{"formula": "alpha-Al2O3", "sg": "R-3c", "case": "Zr on Al's site next to interstitial H, charge +1, spin 1/2, about C1 symmetry, nucleus: H with 1 O at 1.59 Å and 1 Zr at 1.93 Å, part of the defect and with the most spin", "xc": "PBEsol on HSE06 geometries", "remark": "this charge is never the stable one", "isotropic ¹H hyperfine coupling a [MHz]": 914, "axial ¹H hyperfine coupling b (A∥ = a + 2b) [MHz]": 12.4, "net spin on the atom (in its Voronoi cell) [electrons]": 0.489}